First-principles data

At the r2SCAN level, Nb3Rh2Ta3 in Pmm2, orthorhombic shows a perceptual lightness L* of 85, a CIELAB a* of -2, a yellowness (b*) of 0.00 and a chroma C* of 2.
According to r2SCAN, Co5Pd in Cmmm has a perceptual lightness L* of 84, a CIELAB a* of 1, a yellowness (b*) of 0.00 and a chroma C* of 1.
At the r2SCAN level, HfPdZn2 in F-43m, cubic shows a perceptual lightness L* of 73, a CIELAB a* of 10, a yellowness (b*) of 8 and a chroma C* of 13.
At the r2SCAN level, CrPtTa6 in I4/mmm, tetragonal shows a perceptual lightness L* of 81, a CIELAB a* of 2, a yellowness (b*) of 5 and a chroma C* of 5.
According to r2SCAN, Pd14ScTe in P4/mmm, tetragonal has a perceptual lightness L* of 81, a CIELAB a* of 3, a yellowness (b*) of 3 and a chroma C* of 4.
At the r2SCAN level, B3Ir2 in C2/m, monoclinic shows a perceptual lightness L* of 73, a CIELAB a* of 0.00, a yellowness (b*) of 2 and a chroma C* of 2.
At the r2SCAN level, AgGe4La2Rh3 in P-4m2, tetragonal shows a perceptual lightness L* of 73, a CIELAB a* of 5, a yellowness (b*) of 4 and a chroma C* of 6.
At the r2SCAN level, TaPt6Ag in P4/mmm shows a perceptual lightness L* of 85, a CIELAB a* of -2, a yellowness (b*) of 0.00 and a chroma C* of 2.
At the r2SCAN level, CeGe2Li in Pnma, orthorhombic shows a perceptual lightness L* of 74, a CIELAB a* of 0.00, a yellowness (b*) of -1 and a chroma C* of 1.
According to r2SCAN, Mg13Ga3 in Amm2 has a perceptual lightness L* of 94, a CIELAB a* of 0.00, a yellowness (b*) of 0.00 and a chroma C* of 0.00.
According to r2SCAN, InMg8Zn2 in C2/m, monoclinic has a perceptual lightness L* of 93, a CIELAB a* of 0.00, a yellowness (b*) of 0.00 and a chroma C* of 0.00.
According to r2SCAN, AlCa6Cu2 in Immm, orthorhombic has a perceptual lightness L* of 84, a CIELAB a* of -2, a yellowness (b*) of 9 and a chroma C* of 9.
At the r2SCAN level, YTh2B6C3 in P6/mmm shows a perceptual lightness L* of 70, a CIELAB a* of -1, a yellowness (b*) of 2 and a chroma C* of 2.
At the r2SCAN level, Nb3PdRh4 in Pmma, orthorhombic shows a perceptual lightness L* of 82, a CIELAB a* of 1, a yellowness (b*) of 0.00 and a chroma C* of 1.
At the r2SCAN level, BiCu2Pd5 in I4/mmm, tetragonal shows a perceptual lightness L* of 84, a CIELAB a* of -1, a yellowness (b*) of 4 and a chroma C* of 4.
At the r2SCAN level, BaGaNi in P213, cubic shows a perceptual lightness L* of 78, a CIELAB a* of -3, a yellowness (b*) of 6 and a chroma C* of 7.